Computed values

* thallium bismuth disulfide (space group R-3m, No. 166): HSEsol formation energy -0.42 eV/atom
* In3CuSb2Te2 (space group Cm, No. 8): r2SCAN+rVV10 formation energy -0.25 eV/atom
* Mg4Sr3Si4 (space group Immm, No. 71): OFR2 formation energy -0.40 eV/atom
* Ti5Y3N8 (space group R-3m, No. 166): r2SCAN formation energy -1.80 eV/atom
* Ir2CaBa3O9 (space group P-3m1, No. 164): r2SCAN formation energy -2.20 eV/atom
* Ga4Co3Mn (space group P4/mmm, No. 123): r2SCAN formation energy -0.17 eV/atom
* Al2La2SrO7 (space group Cmcm, No. 63): r2SCAN formation energy -3.52 eV/atom
* ordered Mg0.75Zn0.25Se (space group P-43m, No. 215): r2SCAN+rVV10 formation energy -1.28 eV/atom
* V4Sr4O11 (space group C2, No. 5): r2SCAN formation energy -2.97 eV/atom
* Ra3Sc2O6 (space group I4/mmm): r2SCAN formation energy -3.21 eV/atom
* Co21Ga2B6 (space group Fm-3m): r2SCAN formation energy -0.11 eV/atom
* V54N (space group P4/mmm), no spin: r2SCAN formation energy -0.06 eV/atom
* ZnInAsSe (space group R3m): r2SCAN+rVV10 formation energy -0.54 eV/atom
* ScMoO4 (space group Pbcn): r2SCAN+U formation energy -2.79 eV/atom
* monazite-type lanthanum orthoarsenate: r2SCAN formation energy -2.61 eV/atom; vs experimental value: formation enthalpy -1556.9 kJ/mol, or -2.6894 eV/atom (298 K)
* Ag3RhMg4 (space group P4/mmm, No. 123): r2SCAN formation energy -0.29 eV/atom
* zirconium diantimonide (space group Pnnm, No. 58): r2SCAN formation energy -0.64 eV/atom
* Zr2NbC3 (space group P-3m1): r2SCAN formation energy -0.90 eV/atom
* CoAl2O4 (space group Fd-3m): r2SCAN formation energy -2.72 eV/atom; vs experimental value: formation enthalpy -1946.8 kJ/mol (cubic, 298 K)
* PtLaSr (space group Pmmn, No. 59): r2SCAN+rVV10 formation energy -0.79 eV/atom
* Zr2KTe4 (space group R-3m, No. 166): r2SCAN+rVV10 formation energy -1.13 eV/atom
* Fe8Mn7La8Ca8GeO48 (space group P1, No. 1): r2SCAN+U formation energy -2.72 eV/atom
* Nd2ZnSb4 (space group P-4m2): r2SCAN+rVV10 formation energy -0.88 eV/atom
* divanadium phosphide (space group Pnma, No. 62): r2SCAN+rVV10 formation energy -0.89 eV/atom